{"compound": "LiBa4GaSb4", "space_group": "Pban", "method": "r2SCAN+rVV10", "E_form [eV atom⁻¹]": -1.12}
{"compound": "RuSbTe4", "space_group": "#6", "method": "r2SCAN+rVV10", "crystallographic density Dx [g cm⁻³]": 7.15, "signed distance to the hull of all other phases (positive above) [meV per atom]": 53, "crystal binding energy relative to isolated atoms [eV atom⁻¹]": 3.46, "Fermi-level density of states [per eV per atom]": 0.10}
{"compound": "AlB3C3", "space_group": "#62", "method": "r2SCAN meta-GGA", "volume per atom [Å3/atom]": 8.9}
{"compound": "Mg3MoN4", "space_group": "#2", "method": "r2SCAN meta-GGA", "magnetic moment per atom [μ_B/atom]": 0.00}
{"compound": "CaScTe2", "space_group": "P63/mmc", "method": "r2SCAN+rVV10", "remark": "the magnetic order is undecided", "maximum local moment m_max [μB]": 0.45, "magnetic polarization J [T]": 0.08, "magnitude of the spin polarization at the Fermi level [%]": 29, "min(E_non-FM) − EFM [meV per magnetic atom]": 0.0}
{"compound": "Ti2CuSn", "space_group": "Ama2", "method": "r2SCAN meta-GGA", "E_form [eV atom⁻¹]": -0.18}
{"compound": "ilmenite-type MnGeO3", "space_group": "#148", "method": "r2SCAN+U", "crystallographic density Dx [g cm⁻³]": 5.57, "signed distance to the hull of all other phases (positive above) [meV per atom]": -11, "measured": "MnGeO3 (orthopyroxene (enstatite type), Pbca): density = 4.777 g/cm³ (X-ray lattice constants)"}
{"compound": "GaHfN2", "space_group": "C2/m", "method": "r2SCAN meta-GGA", "volume per atom [Å3/atom]": 12.8}